Calculated properties

Q: What does DFT (r2SCAN) give for TaPt<sub>14</sub>Cu (No. 123)?
A: The formation enthalpy is -0.25 eV per atom.

Task: estimate the DFT-PBEsol result for Zr<sub>3</sub>Ni<sub>4</sub>Si<sub>2</sub> (No. 189).
Answer: electronic density of states near the Fermi level (within about 0.2 eV) 0.903 states/eV per atom, Hill-averaged shear modulus G<sub>H</sub> 70.70 GPa, Young's modulus E in the Hill approximation 186.8 GPa, elastic stiffness c11 255.0 GPa, elastic stiffness c12 105.3 GPa and elastic stiffness c13 157.7 GPa